Simulation summary

formula & space group & functional & result \\
\hline
tetragonal BiBa4Te2Br & No. 139 & r²SCAN+rVV10 & electrons per atom (filled shells, Ba 5p) 6.0; band centre from the valence band top (filled shells, Ba 5p) -13.76 eV; electrons per atom (filled shells, Bi 6s) 1.8; band centre from the valence band top (filled shells, Bi 6s) -9.29 eV; electrons per atom (filled shells, Bi 6p) 5.0; band centre from the valence band top (filled shells, Bi 6p) -0.74 eV \\
rhombohedral CaK3Cs3Br8 & No. 166 & r²SCAN+rVV10 & electrons per atom (filled shells, Cs 5p) 6.0; band centre from the valence band top (filled shells, Cs 5p) -6.38 eV; electrons per atom (filled shells, K 3p) 6.0; band centre from the valence band top (filled shells, K 3p) -11.42 eV; electrons per atom (filled shells, Br 4p) 5.8; band centre from the valence band top (filled shells, Br 4p) -0.52 eV \\
La3PtAu2 & Immm & r²SCAN & electrons per atom (filled shells, Au 5d) 9.5; band centre from the Fermi level (filled shells, Au 5d) -5.30 eV \\
tetragonal Ga4Pd3Ba2Ge & No. 115 & r²SCAN & electrons per atom (filled shells, Ba 5p) 5.9; band centre from the Fermi level (filled shells, Ba 5p) -13.41 eV; electrons per atom (filled shells, Pd 4d) 9.4; band centre from the Fermi level (filled shells, Pd 4d) -3.17 eV; electrons per atom (filled shells, Ga 4s) 1.3; band centre from the Fermi level (filled shells, Ga 4s) -6.10 eV \\
monoclinic FeRbTe2 & No. 15 & r²SCAN+rVV10 & electrons per atom (filled shells, Rb 4p) 6.0; band centre from the valence band top (filled shells, Rb 4p) -11.37 eV; electrons per atom (filled shells, Fe 3d) 6.5; band centre from the valence band top (filled shells, Fe 3d) -3.64 eV; electrons per atom (filled shells, Te 5s) 1.9; band centre from the valence band top (filled shells, Te 5s) -10.77 eV \\
La4O3N & Pm-3m & r²SCAN & electrons per atom (filled shells, La 5d) 1.6; band centre from the Fermi level (filled shells, La 5d) -3.14 eV; electrons per atom (filled shells, La 4f) 0.2; band centre from the Fermi level (filled shells, La 4f) -2.87 eV; electrons per atom (filled shells, O 2p) 4.7; band centre from the Fermi level (filled shells, O 2p) -5.23 eV \\
β-TaBiO4 & - & r²SCAN & electrons per atom (filled shells, Bi 6s) 1.8; band centre from the valence band top (filled shells, Bi 6s) -7.97 eV; electrons per atom (filled shells, Bi 6p) 1.2; band centre from the valence band top (filled shells, Bi 6p) -3.71 eV; electrons per atom (filled shells, Ta 5d) 2.3; band centre from the valence band top (filled shells, Ta 5d) -4.08 eV \\
orthorhombic ZrHfSi2 & No. 38 & r²SCAN & electrons per atom (filled shells, Hf 5d) 3.3; band centre from the Fermi level (filled shells, Hf 5d) -2.70 eV; electrons per atom (filled shells, Zr 4d) 3.3; band centre from the Fermi level (filled shells, Zr 4d) -2.58 eV; electrons per atom (filled shells, Si 3p) 2.9; band centre from the Fermi level (filled shells, Si 3p) -4.13 eV \\
rhombohedral VTlF2 & No. 166 & r²SCAN+U+rVV10 & electrons per atom (filled shells, F 2p) 5.6; band centre from the Fermi level (filled shells, F 2p) -8.27 eV \\
monoclinic C4H8F4O2Te & No. 15 & r²SCAN+rVV10 & electrons per atom (filled shells, C 2p) 2.7; band centre from the valence band top (filled shells, C 2p) -5.20 eV; electrons per atom (filled shells, H 1s) 0.7; band centre from the valence band top (filled shells, H 1s) -5.09 eV; electrons per atom (filled shells, O 2p) 4.5; band centre from the valence band top (filled shells, O 2p) -4.02 eV \\
monoclinic C12H14O6 & No. 14 & r²SCAN+rVV10 & electrons per atom (filled shells, C 2p) 2.6; band centre from the valence band top (filled shells, C 2p) -5.39 eV; electrons per atom (filled shells, H 1s) 0.7; band centre from the valence band top (filled shells, H 1s) -5.76 eV; electrons per atom (filled shells, O 2p) 4.5; band centre from the valence band top (filled shells, O 2p) -4.57 eV \\
cubic InMg2Y & No. 216 & r²SCAN & electrons per atom (filled shells, Y 4d) 2.7; band centre from the Fermi level (filled shells, Y 4d) -2.15 eV; electrons per atom (filled shells, In 5s) 1.3; band centre from the Fermi level (filled shells, In 5s) -6.38 eV; electrons per atom (filled shells, In 5p) 3.1; band centre from the Fermi level (filled shells, In 5p) -2.71 eV \\
VMo4 & C2/m & r²SCAN & electrons per atom (filled shells, V 3d) 3.8; band centre from the Fermi level (filled shells, V 3d) -1.77 eV; electrons per atom (filled shells, Mo 4d) 5.2; band centre from the Fermi level (filled shells, Mo 4d) -2.76 eV \\
orthorhombic CuCaO2 & No. 62 & r²SCAN+U & electrons per atom (filled shells, Cu 3d) 9.3; band centre from the valence band top (filled shells, Cu 3d) -3.50 eV; electrons per atom (filled shells, O 2p) 5.3; band centre from the valence band top (filled shells, O 2p) -2.37 eV \\
RbNaSe3 & Cmc21 & r²SCAN+rVV10 & electrons per atom (filled shells, Rb 4p) 6.0; band centre from the valence band top (filled shells, Rb 4p) -10.88 eV; electrons per atom (filled shells, Se 4p) 4.5; band centre from the valence band top (filled shells, Se 4p) -2.27 eV \\
Fe4OF7 & Cmc21 & r²SCAN+U & electrons per atom (filled shells, Fe 3d) 6.0; band centre from the valence band top (filled shells, Fe 3d) -4.18 eV; electrons per atom (filled shells, O 2p) 5.2; band centre from the valence band top (filled shells, O 2p) -3.61 eV; electrons per atom (filled shells, F 2p) 5.7; band centre from the valence band top (filled shells, F 2p) -5.63 eV \\
Y6Rh5In & Immm & r²SCAN & electrons per atom (filled shells, Y 4d) 2.0; band centre from the Fermi level (filled shells, Y 4d) -2.39 eV; electrons per atom (filled shells, Rh 4d) 8.4; band centre from the Fermi level (filled shells, Rh 4d) -2.37 eV; electrons per atom (filled shells, In 5s) 1.2; band centre from the Fermi level (filled shells, In 5s) -6.12 eV \\
cubic perovskite EuCsF3 & - & r²SCAN & electrons per atom (filled shells, F 2p) 5.6; band centre from the Fermi level (filled shells, F 2p) -7.64 eV \\
rhombohedral KAtF2 & No. 166 & r²SCAN & electrons per atom (filled shells, K 3p) 6.0; band centre from the valence band top (filled shells, K 3p) -12.61 eV; electrons per atom (filled shells, At 6p) 4.4; band centre from the valence band top (filled shells, At 6p) -1.56 eV; electrons per atom (filled shells, F 2p) 5.6; band centre from the valence band top (filled shells, F 2p) -4.27 eV \\
monoclinic InCdRbI4 & No. 11 & r²SCAN+rVV10 & electrons per atom (filled shells, Rb 4p) 6.0; band centre from the valence band top (filled shells, Rb 4p) -10.28 eV; electrons per atom (filled shells, Cd 4d) 10; band centre from the valence band top (filled shells, Cd 4d) -7.99 eV; electrons per atom (filled shells, In 5s) 2.0; band centre from the valence band top (filled shells, In 5s) -2.50 eV \\
monoclinic V3MgRb2F12 & No. 12 & r²SCAN+U & electrons per atom (filled shells, Rb 4p) 6.0; band centre from the Fermi level (filled shells, Rb 4p) -12.15 eV; electrons per atom (filled shells, V 3d) 3.1; band centre from the Fermi level (filled shells, V 3d) -2.92 eV; electrons per atom (filled shells, F 2p) 5.7; band centre from the Fermi level (filled shells, F 2p) -6.44 eV \\
monoclinic PdFe2O5 & No. 15 & r²SCAN+U & electrons per atom (filled shells, Fe 3d) 5.7; band centre from the valence band top (filled shells, Fe 3d) -5.64 eV; electrons per atom (filled shells, Pd 4d) 7.8; band centre from the valence band top (filled shells, Pd 4d) -3.86 eV; electrons per atom (filled shells, O 2p) 5.0; band centre from the valence band top (filled shells, O 2p) -3.22 eV \\
orthorhombic Pt6Mn5Sc & No. 65 & r²SCAN & electrons per atom (filled shells, Sc 3d) 1.9; band centre from the Fermi level (filled shells, Sc 3d) -3.36 eV; electrons per atom (filled shells, Mn 3d) 5.5; band centre from the Fermi level (filled shells, Mn 3d) -3.65 eV; electrons per atom (filled shells, Pt 5d) 9.1; band centre from the Fermi level (filled shells, Pt 5d) -3.92 eV \\
tetragonal InMnRh2 & No. 123 & r²SCAN & electrons per atom (filled shells, In 5p) 2.2; band centre from the Fermi level (filled shells, In 5p) -3.59 eV \\